Computed values

At the HSE06 level, Ti₂V₃ (Fmmm, No. 69) shows a computed VBM–CBM gap of 0.0 eV.